First-principles data

| Formula | Symmetry | System | Theory | Remark | Result |
|---|---|---|---|---|---|
| Ti-Mo compound TiMo₃ | Immm | - | DFT-LDA | - | density of electronic states g(E) within roughly 0.2 eV on either side of the Fermi level 0.661 states/eV per atom; ⟨vF⟩ 5.175 10⁵ m/s |
| CoRu2Sb | Fm-3m | +3% biaxial strain in the (111) plane | DFT (PBEsol) | - | density of electronic states g(E) within roughly 0.2 eV on either side of the Fermi level 1.046 states/eV per atom; ⟨vF⟩ 2.115 10⁵ m/s; spin polarization ratio near the Fermi energy -43.62 %; largest atomic spin magnetic moment 1.829 μB; MCA energy (positive for easy-axis anisotropy) -0.045 meV/atom; magnetocrystalline anisotropy energy per unit volume (positive values favor an easy axis) -0.495 MJ/m³ |
| Nb-Ru-Fe-In compound NbRuFeIn | F4̄3m | under biaxial strain of +1.5% in the (001) plane | DFT-LDA | - | density of electronic states g(E) within roughly 0.2 eV on either side of the Fermi level 0.294 states/eV per atom; ⟨vF⟩ 2.013 10⁵ m/s |
| Ru-Co-Cu-Al compound RuCo₂CuAl₄ | R3̄m | - | DFT (PBEsol) | - | density of electronic states g(E) within roughly 0.2 eV on either side of the Fermi level 0.695 states/eV per atom |
| potassium indium titanium chloride KIn₂TiCl₆ | R3 | - | GAM | - | density of electronic states g(E) within roughly 0.2 eV on either side of the Fermi level 0.690 states/eV per atom; spin polarization ratio near the Fermi energy 100 %; largest atomic spin magnetic moment 0.963 μB |
| Co-Ru-Pd compound CoRu₂Pd₃ | R32 | - | r2SCAN meta-GGA | - | density of electronic states g(E) within roughly 0.2 eV on either side of the Fermi level 1.149 states/eV per atom; spin polarization ratio near the Fermi energy -0.92 %; largest atomic spin magnetic moment 2.091 μB |
| titanium cobalt ruthenium silicide Ti₃Co₂RuSi₃ | Amm2 | - | MS2 | doubtful: the average over energy may be far from the value at the Fermi level itself, and can even change the other way | density of electronic states g(E) within roughly 0.2 eV on either side of the Fermi level 0.528 states/eV per atom |
| Eu-Ag-Ga compound EuAg₂Ga₂ | I4/mmm | - | PBEsol+U+SOC | - | density of electronic states g(E) within roughly 0.2 eV on either side of the Fermi level 0.597 states/eV per atom; largest atomic spin magnetic moment 6.699 μB; magnitude of the largest atomic orbital magnetic moment 0.056 μB |
| Mg-Ga-Sn compound Mg₃GaSn₄ | Pmmm | (001) biaxial strain, ε∥ = +1%, ε⊥ = 0 | DFT-LDA | - | density of electronic states g(E) within roughly 0.2 eV on either side of the Fermi level 0.440 states/eV per atom |
| Fe2Te | Cmcm | on the lattice of Ni2Te | HSE06 hybrid DFT | - | density of electronic states g(E) within roughly 0.2 eV on either side of the Fermi level 0.316 states/eV per atom; spin polarization ratio near the Fermi energy 9.42 %; largest atomic spin magnetic moment 3.069 μB |
| yttrium cobalt nickel silicide Y₂CoNi₄Si₃ | P4̄m2 | - | SOGGA | - | density of electronic states g(E) within roughly 0.2 eV on either side of the Fermi level 0.819 states/eV per atom; spin polarization ratio near the Fermi energy -21.09 %; largest atomic spin magnetic moment 1.512 μB |
| silver selenide AgSe | I4/m | - | TASK | - | density of electronic states g(E) within roughly 0.2 eV on either side of the Fermi level 0.314 states/eV per atom |